At the PBE level, triclinic SnSiGeO6 (P1) ((001) in-plane biaxial strain of -4.5%) shows an E(ε) − E(0) of 11.49 meV/atom and a mean in-plane stress σ∥ (positive = tensile) of -2.834 GPa.